Compound & Space group & System & Method & Result \\
\hline
CoF3 & C2/c & transition: Néel & PBE+U linear response & θ$_{CW}$ (linear response) -457 K; width of the magnon spectrum calculated by linear response 73 meV; linear-response magnon speed 24.6 km/s \\
Cs$_{2}$F$_{6}$GaLi & P-3m1, #164 & - & DFT (PBE) & magnetization M 0.00 μB/atom \\